Simulation summary

Within DFT-PBEsol, In$_2$GaAlP$_4$ (Pmm2, orthorhombic) is found to have a heat of formation of -0.3 eV per atom.